Q: What does AMSET (on r2SCAN's bands) give for AsSe2 (P21)?
A: The μe in the photovoltaic cell is 65.4 cm2/V·s and the hole mobility (μh) of the cell's absorber is 20.4 cm2/V·s.

Task: estimate the AMSET (on r2SCAN's bands) result for BaSiP2 (C2/c).
Answer: μe in the photovoltaic cell 31.8 cm2/V·s and hole mobility (μh) of the cell's absorber 2.0 cm2/V·s

Task: estimate the AMSET (on r2SCAN's bands) result for Ag2CdSnTe3S (P1) (light: lamp, lifetime: 1, gap: HSE06, bands: semilocal).
Answer: μe in the photovoltaic cell 1185.3 cm2/V·s and hole mobility (μh) of the cell's absorber 75.8 cm2/V·s

Q: What does AMSET (on r2SCAN's bands) give for Sm2PdO4 (P21/c) (light: 405, lifetime: 1, gap: HSE06, bands: semilocal)?
A: The μe in the photovoltaic cell is 6.2 cm2/V·s and the hole mobility (μh) of the cell's absorber is 3.9 cm2/V·s.

Task: estimate the AMSET (on r2SCAN's bands) result for MgBeSi2P4 (I-4).
Answer: μe in the photovoltaic cell 588.2 cm2/V·s and hole mobility (μh) of the cell's absorber 201.3 cm2/V·s

Q: What does AMSET (on r2SCAN's bands) give for CdGaSbTe (Pmn21) (light: lamp, lifetime: 1, gap: HSE06, bands: semilocal)?
A: The μe in the photovoltaic cell is 4097.0 cm2/V·s and the hole mobility (μh) of the cell's absorber is 224.4 cm2/V·s.

Task: estimate the AMSET (on r2SCAN's bands) result for ThSe2Br2 (P-1).
Answer: μe in the photovoltaic cell 2.2 cm2/V·s and hole mobility (μh) of the cell's absorber 0.9 cm2/V·s

Q: What does AMSET (on r2SCAN's bands) give for CdGaAlSe4 (I-4)?
A: The μe in the photovoltaic cell is 200.7 cm2/V·s and the hole mobility (μh) of the cell's absorber is 21.9 cm2/V·s.

Q: What does AMSET (on r2SCAN's bands) give for K2SiAs2 (Ibam)?
A: The μe in the photovoltaic cell is 13.2 cm2/V·s and the hole mobility (μh) of the cell's absorber is 7.1 cm2/V·s.

Task: estimate the AMSET (on r2SCAN's bands) result for LaGaTe2 (R-3m) (light: 405, lifetime: 1, gap: HSE06, bands: semilocal).
Answer: μe in the photovoltaic cell 27.0 cm2/V·s and hole mobility (μh) of the cell's absorber 103.2 cm2/V·s

Q: What does AMSET (on r2SCAN's bands) give for Ag2BeSiTe4 (I-4)?
A: The μe in the photovoltaic cell is 218.8 cm2/V·s and the hole mobility (μh) of the cell's absorber is 194.8 cm2/V·s.

Q: What does AMSET (on r2SCAN's bands) give for chalcopyrite cadmium silicon diarsenide?
A: The μe in the photovoltaic cell is 306.5 cm2/V·s and the hole mobility (μh) of the cell's absorber is 372.6 cm2/V·s.

Task: estimate the AMSET (on r2SCAN's bands) result for Sb4SiSe8 (F-43m).
Answer: μe in the photovoltaic cell 121.9 cm2/V·s and hole mobility (μh) of the cell's absorber 33.5 cm2/V·s

Q: What does AMSET (on r2SCAN+U's bands) give for Ti3SnO8 (Cmmm) (light: sun, lifetime: 1, gap: HSE06, bands: semilocal)?
A: The μe in the photovoltaic cell is 34.1 cm2/V·s and the hole mobility (μh) of the cell's absorber is 21.5 cm2/V·s.

Q: What does AMSET (on r2SCAN's bands) give for beta-lithium beryllium silicate?
A: The μe in the photovoltaic cell is 139.9 cm2/V·s and the hole mobility (μh) of the cell's absorber is 8.0 cm2/V·s.

Task: estimate the AMSET (on r2SCAN's bands) result for Cu2InGaTe4 (I-4).
Answer: μe in the photovoltaic cell 3313.6 cm2/V·s and hole mobility (μh) of the cell's absorber 196.0 cm2/V·s